First-principles data

Q: What does r2SCAN on HSE06 geometries give for the Ta_Hf–Al_Hf center in HfO2 in Pca21, orthorhombic (charge +1, spin 1/2, about C1 symmetry, nucleus: Ta with 7 O at 1.93 to 2.26 Å, part of the defect, 4.19 Å from the atom with the most spin) (remark: the electron may be partly the host's own)?
A: The Voronoi atomic spin population ρ is 0.000 electrons.

Task: estimate the r2SCAN on HSE06 geometries result for Hg on Si's site in zinc-blende SiGe in F-43m (an ordered alloy, charge +1, spin 3/2, about Td symmetry, nucleus: Hg with 4 Ge at 2.59 to 2.60 Å, part of the defect and with the most spin) (remark: the ground state is unsure; probably depends on the cell's size; sensitive to the k-mesh).
Answer: Voronoi atomic spin population ρ 0.289 electrons

Q: What does DD-PBE0 on HSE06 geometries give for the Cr_i–Sn_Si center in diamond cubic Si in Fd-3m, cubic (charge +1, spin 5/2, about C2v symmetry, nucleus: Sn with 4 Si at 2.52 to 2.61 Å and 1 Cr at 2.84 Å, part of the defect, 2.84 Å from the atom with the most spin)?
A: The Voronoi atomic spin population ρ is 0.059 electrons.

Task: estimate the r2SCAN on HSE06 geometries result for the point defect Ru_Ti in rutile TiO2 in P42/mnm, tetragonal (charge +1, spin 3/2, about D2h symmetry, nucleus: Ru with 6 O at 1.92 to 1.96 Å, part of the defect and with the most spin).
Answer: Voronoi atomic spin population ρ 1.964 electrons

Task: estimate the DFT-HSE06 result for Ti on La's site in hexagonal La2O3 in P-3m1 (charge +2, spin 1/2, about Cs symmetry, nucleus: La with 7 O at 2.34 to 2.80 Å, 2.8 Å from the atom with the most spin, mean of 2 alike).
Answer: Voronoi atomic spin population ρ -0.004 electrons, p-orbital spin population in the atom's PAW sphere -0.001 electrons and d contribution to the site's PAW-sphere spin magnetisation -0.002 electrons

Task: estimate the DD-PBE0 on HSE06 geometries result for Hf on Ge's site next to Hf on Ge's site in α-quartz GeO2 in P3121 (charge +1, spin 1/2, about C1 symmetry, nucleus: Ge with 4 O at 1.72 to 1.75 Å, 3.68 Å from the atom with the most spin) (remark: a lower, rearranged state exists).
Answer: Voronoi atomic spin population ρ 0.000 electrons

Q: What does DD-PBE0 on HSE06 geometries give for the Si_Al–Li_Al center in w-AlN (charge 0, spin 1/2, about C1 symmetry, nucleus: Si with 4 N at 1.71 to 1.80 Å, part of the defect, 3.78 Å from the atom with the most spin)?
A: The Voronoi atomic spin population ρ is 0.000 electrons.

Q: What does r2SCAN on HSE06 geometries give for the point defect Sc_Hf in HfZrO4 in Pc, monoclinic (polar orthorhombic phase, Hf and Zr in alternate (001) planes, charge 0, spin 1/2, about C1 symmetry, nucleus: Sc with 7 O at 2.11 to 2.32 Å, part of the defect, 2.16 Å from the atom with the most spin) (remark: a lower, rearranged state exists)?
A: The Voronoi atomic spin population ρ is -0.012 electrons.

Q: What does DFT-HSE06 give for the V_O–La_Zr center in zircon-type ZrSiO4 (charge -2, spin 1/2, about Cs symmetry, nucleus: Zr with 7 O at 2.13 to 2.32 Å, with the most spin)?
A: The Voronoi atomic spin population ρ is 0.524 electrons, the integrated s spin density inside the atomic PAW sphere is 0.055 electrons, the p-orbital spin population in the atom's PAW sphere is 0.003 electrons and the d contribution to the site's PAW-sphere spin magnetisation is 0.362 electrons.

Task: estimate the r2SCAN on HSE06 geometries result for the Ga_As–Ga_As center in zinc-blende GaAs in F-43m, cubic (charge 0, spin 1, about Cs symmetry, nucleus: Ga with 3 As at 2.44 to 2.52 Å and 1 Ga at 2.56 Å, 2.56 Å from the atom with the most spin, mean of 2 alike) (remark: the ground state is unsure).
Answer: Voronoi atomic spin population ρ 0.027 electrons

Task: estimate the r2SCAN on HSE06 geometries result for the N_i–Fe_Ga center in wurtzite GaN (charge +2, spin 2, about C1 symmetry, nucleus: Fe with 5 N at 1.93 to 2.04 Å, part of the defect and with the most spin) (remark: may be spin-contaminated).
Answer: Voronoi atomic spin population ρ 3.542 electrons

Q: What does DD-PBE0 on HSE06 geometries give for the point defect V_Si in hafnon (HfSiO4) (charge +2, spin 2, about Cs symmetry, nucleus: Hf with 8 O at 2.06 to 2.30 Å, 4.68 Å from the atom with the most spin) (remark: a lower, rearranged state exists; the state is in doubt)?
A: The Voronoi atomic spin population ρ is -0.019 electrons.

Task: estimate the PBEsol on HSE06 geometries result for the Cu_i–Hf_Si center in quartz (SiO2) in P3221, trigonal (charge 0, spin 1/2, about C1 symmetry, nucleus: Si with 4 O at 1.59 to 1.62 Å, 4.72 Å from the atom with the most spin) (remark: this charge is never the stable one).
Answer: Voronoi atomic spin population ρ 0.002 electrons

Q: What does DD-PBE0 on HSE06 geometries give for Cl on O's site next to Nb on Zr's site in monoclinic ZrO2 in P21/c (charge -1, spin 1/2, on the O site with 3 Zr at a mean 2.09 Å, about C1 symmetry, nucleus: Nb with 6 O at 2.12 to 2.34 Å and 1 Cl at 2.39 Å, part of the defect and with the most spin)?
A: The Voronoi atomic spin population ρ is 0.830 electrons.

Task: estimate the r2SCAN on HSE06 geometries result for Ca on Al's site next to Hf on Al's site in alpha-Al2O3 in R-3c (charge -1, spin 1/2, about C3 symmetry, nucleus: Hf with 6 O at 2.06 to 2.13 Å, part of the defect and with the most spin).
Answer: Voronoi atomic spin population ρ 0.596 electrons

Task: estimate the DD-PBE0 on HSE06 geometries result for the point defect Rh_i in β-Si3N4 (charge -2, spin 1/2, about C3h symmetry, nucleus: Si with 4 N at 1.72 to 1.74 Å, 6.05 Å from the atom with the most spin, mean of 6 alike) (remark: this charge is never the stable one).
Answer: Voronoi atomic spin population ρ 0.001 electrons

Task: estimate the r2SCAN on HSE06 geometries result for C on P's site next to P on In's site in zinc-blende InP in F-43m (charge 0, spin 1/2, about Cs symmetry, nucleus: In with 1 C at 2.32 Å and 3 P at 2.58 to 2.61 Å, 5.98 Å from the atom with the most spin).
Answer: Voronoi atomic spin population ρ 0.025 electrons

Q: What does r2SCAN on HSE06 geometries give for the V_C–S_C center in 4H-SiC (4H polytype, charge +1, spin 1/2, on the hexagonal site of C and the quasi-cubic site of C, about Cs symmetry, nucleus: C with 4 Si at 1.87 to 1.90 Å, 1.88 Å from the atom with the most spin, mean of 2 alike)?
A: The Voronoi atomic spin population ρ is 0.070 electrons.

Task: estimate the r2SCAN on HSE06 geometries result for the point defect Ru_C in diamond (C) (charge -1, spin 1/2, about C3v symmetry, nucleus: C with 4 C at 1.50 to 1.56 Å and 1 Ru at 2.47 Å, 2.47 Å from the atom with the most spin, mean of 3 alike).
Answer: Voronoi atomic spin population ρ 0.009 electrons

Task: estimate the PBEsol on HSE06 geometries result for the point defect Cu_Ge in diamond-cubic Ge (at the measured lattice, charge -2, spin 1/2, about Cs symmetry, nucleus: Ge with 4 Ge at 2.45 to 2.46 Å, 4.1 Å from the atom with the most spin, mean of 2 alike) (remark: probably depends on the cell's size; sensitive to the k-mesh).
Answer: Voronoi atomic spin population ρ 0.026 electrons

Task: estimate the r2SCAN on HSE06 geometries result for the C_B–Be_B center in h-BN (at the measured lattice, charge -1, spin 1/2, about Cs symmetry, nucleus: C with 3 N at 1.36 to 1.42 Å, part of the defect and with the most spin).
Answer: Voronoi atomic spin population ρ 0.508 electrons

Task: estimate the DD-PBE0 on HSE06 geometries result for the point defect Cr_Si in sinoite (Si2N2O) (charge 0, spin 1, about C1 symmetry, nucleus: Si with 1 O at 1.62 Å and 3 N at 1.71 to 1.73 Å, 3.0 Å from the atom with the most spin).
Answer: Voronoi atomic spin population ρ 0.006 electrons

Task: estimate the r2SCAN on HSE06 geometries result for Al on Y's site in cubic Y2O3 in Ia-3 (charge +1, spin 1/2, on the Y site with 6 O at a mean 2.28 Å, about C1 symmetry, nucleus: Y with 6 O at 2.21 to 2.35 Å, 2.32 Å from the atom with the most spin).
Answer: Voronoi atomic spin population ρ -0.007 electrons

Task: estimate the PBEsol on HSE06 geometries result for the point defect Cr_Ga in zinc-blende GaP (charge -2, spin 5/2, about Td symmetry, nucleus: P with 4 Ga at 2.35 to 2.37 Å, 5.97 Å from the atom with the most spin, mean of 12 alike).
Answer: Voronoi atomic spin population ρ 0.015 electrons